According to HSE06 hybrid DFT, the Zr_{i} defect in baddeleyite (ZrO2) (charge +1, spin 1/2, about C1 symmetry, nucleus: Zr with 7 O at 2.13 to 2.44 Å and 2 Zr at 2.57 to 2.76 Å, part of the defect and with the most spin) (remark: hardly checked against measurements for such a metal; much of the isotropic part may be the PAW potential's error; the isotropic part is numerically unsure by about 3 MHz; the orbital term is left out, and may be large; the isotropic part lacks core polarization) has a ⁹¹Zr Fermi contact term A_iso of -36.9 MHz.